Simulation summary

[HSE06] B substituting for Si, plus added H, near the SiO2/Si(001) interface in structural model 3, 3.5 Å into the Si from interface 1 (remark: one site in one model; one charge is only metastable; its depth differs with its charge; this method missed its lab check): transition level above valence band of Si (-1/-2) = 1.48 eV
[r²SCAN] O vacancy with added 2 F near the interface of HfO2/SiO2 on Si(001) (model 2), 0.0 Å into the Si from interface 1, the upper (001) face of Si against SiO2 (remark: one site in one model; one charge is only metastable; the same calculation in HSE06 missed its lab check): transition level above valence band of Si (+2/0) = -0.42 eV, transition level above valence band of Si (+1/0) = -0.96 eV